Ge5Si (Imm2, no. 44)
functional: PET-MAD-S 1.6 (machine-learned potential)
formation enthalpy: 0.0 eV/atom

TlGaTe2 (I4/mcm, no. 140)
functional: PBEsol
formation enthalpy: -0.3 eV/atom

PtNiGeSi (Pmc21)
functional: LDA
formation enthalpy: -0.5 eV/atom

Bi2InSb3Te9 (Cm, no. 8), two-dimensional structure, 1 monolayer
functional: r2SCAN+D4
remark: doubtful: it includes the strain energy of another functional's geometry
formation enthalpy: -0.2 eV/atom